First-principles data

AgCu<sub>2</sub>Ga (P-6m2) by optB88-vdW -> electronic density of states near the Fermi level (within about 0.2 eV) 0.217 states/eV per atom, Fermi velocity averaged over the Fermi surface 9.970 10⁵ m/s